tetragonal Sr-Mn-Sn compound SrMnSn (space group #129) | HISS | net magnetization: 0.0 μB/atom
L12-ordered Pt3Ni, +2.25% shear, axes [110] and [001] | vdW-DF-C09 | net magnetization: 0.3 μB/atom
tetragonal Sc-Co-Ag compound Sc2CoAg (space group #123) | DFT (r2SCAN) (remark: doubtful) | net magnetization: 0.2 μB/atom
tetragonal Fe3N2 (iron nitride) (space group #139) | rev-vdW-DF2 (remark: not the ground state) | net magnetization: 0.0 μB/atom